DFT results

Task: estimate the harmonic transition-state theory on optB88-vdW//rev-vdW-DF2 result for TiCl$_4$* dissociation to TiCl$_3$* and Cl* on CH$_3$-precovered (8.8 nm⁻²), Si-terminated C54-TiSi$_2$(111) (surface cell area 1.36 nm²) (remark: the same calculation in rev-vdW-DF2 missed its lab check on clean surfaces' barriers; the surface itself rearranges; may include a further rebuilding of the surface; may be too fast, as any rise to the separated fragments isn't counted).
Answer: log10 of the reaction probability per collision from the gas (300 °C, if the layer doesn't block it) -12.1